Simulation summary

compound	system	theory	remark	Pt 4f7/2 core-level binding energy relative to E_F (calibrated against one experimental peak) [eV]	Pt 4f7/2 binding energy shift relative to the substrate peak [eV]
uncovered (111) face of platinum	surface Pt atom (bonded to H and 9 Pt; 0.1 Å above the adsorbate-free surface's top heavy atom) beside reacted AsH3 (split into As (on Pt) and 3 × H (on Pt)), adsorption density 0.94 nm⁻²	PBEsol ΔSCF on r²SCAN+rVV10 geometries	its lab check passed, but had no case like this; other products may be lower	71.51	0.45